Task: estimate the r²SCAN+rVV10 result for Ag2RhSiSe5 (P21/m, No. 11).
Answer: calculated density 5.85 g/cm³, energy relative to competing phases 56 meV atom⁻¹ and atomisation energy per atom 3.73 eV atom⁻¹

Q: What does DFT-r2SCAN give for Sr2Mg3O5 (P-1, No. 2)?
A: The calculated density is 4.26 g/cm³, the energy relative to competing phases is 120 meV atom⁻¹ and the atomisation energy per atom is 5.15 eV atom⁻¹.

Task: estimate the DFT-r2SCAN result for NbSi (Cmcm, No. 63).
Answer: calculated density 6.55 g/cm³, energy relative to competing phases 40 meV atom⁻¹, atomisation energy per atom 6.15 eV atom⁻¹ and density of states at the Fermi energy 0.51 per eV per atom

Task: estimate the r²SCAN+rVV10 result for Na4MgWO6 (P-1, No. 2).
Answer: calculated density 4.91 g/cm³, energy relative to competing phases 1 meV atom⁻¹ and atomisation energy per atom 5.00 eV atom⁻¹

Measurements on Gd2GeO5 (P21/c) find a density of 7.07 g/cm³.
Task: estimate the DFT-r2SCAN result for Gd2GeO5 (P21/c, No. 14).
Answer: calculated density 7.10 g/cm³, energy relative to competing phases -5 meV atom⁻¹ and atomisation energy per atom 6.36 eV atom⁻¹

Task: estimate the DFT-r2SCAN result for half-Heusler ZrNiSi.
Answer: calculated density 6.08 g/cm³, energy relative to competing phases 60 meV atom⁻¹ and atomisation energy per atom 5.88 eV atom⁻¹

Task: estimate the r²SCAN+D4 result for C14H6N6Se (P-1, No. 2).
Answer: calculated density 1.93 g/cm³ and energy relative to competing phases 282 meV atom⁻¹

Q: What does DFT-r2SCAN give for Fe6Pd2N (Fm-3m, No. 225)?
A: The calculated density is 8.61 g/cm³, the atomisation energy per atom is 4.59 eV atom⁻¹ and the density of states at the Fermi energy is 0.724 per eV per atom.

Q: What does DFT-r2SCAN give for TiGeRuO6 (P21/c, No. 14)?
A: The calculated density is 5.84 g/cm³, the energy relative to competing phases is 15 meV atom⁻¹ and the atomisation energy per atom is 5.64 eV atom⁻¹.

In the lab, P3N5 (γ, Imm2) shows a density of 3.65 g/cm³.
Q: What does r²SCAN+rVV10 give for gamma-P3N5 (spin polarisation off)?
A: The calculated density is 3.66 g/cm³ and the atomisation energy per atom is 4.74 eV atom⁻¹.

Task: estimate the DFT-r2SCAN result for AgTiVO5 (Cc, No. 9).
Answer: calculated density 4.57 g/cm³, energy relative to competing phases 13 meV atom⁻¹ and atomisation energy per atom 5.70 eV atom⁻¹

Task: estimate the r²SCAN+rVV10 result for Rb2Sr2Au3Bi (R-3m, No. 166).
Answer: calculated density 7.67 g/cm³, energy relative to competing phases 120 meV atom⁻¹, atomisation energy per atom 3.03 eV atom⁻¹ and density of states at the Fermi energy 0.04 per eV per atom

Task: estimate the DFT-r2SCAN result for InThMo2N5 (P3, No. 143).
Answer: calculated density 8.35 g/cm³, energy relative to competing phases 126 meV atom⁻¹, atomisation energy per atom 5.58 eV atom⁻¹ and density of states at the Fermi energy 0.16 per eV per atom

Task: estimate the DFT-r2SCAN result for CuBO3 (R-3c, No. 167).
Answer: calculated density 4.79 g/cm³, energy relative to competing phases 95 meV atom⁻¹ and atomisation energy per atom 5.25 eV atom⁻¹

Q: What does DFT-r2SCAN give for FeGa2Al6 (P-62m, No. 189)?
A: The calculated density is 4.27 g/cm³, the energy relative to competing phases is 57 meV atom⁻¹, the atomisation energy per atom is 3.59 eV atom⁻¹ and the density of states at the Fermi energy is 0.23 per eV per atom.

Q: What does DFT-r2SCAN give for NbPdZn2 (P4mm, No. 99)?
A: The calculated density is 9.15 g/cm³, the energy relative to competing phases is 57 meV atom⁻¹, the atomisation energy per atom is 3.70 eV atom⁻¹ and the density of states at the Fermi energy is 0.38 per eV per atom.